Computed values

Compound & Space group & Method & Result \\
\hline
distrontium nitride & R-3m & r²SCAN+rVV10 & computed band gap 0.00 eV \\
CdCr2Te4 & Fd-3m & r²SCAN+rVV10 & shear modulus 23 GPa; Young's modulus 60 GPa \\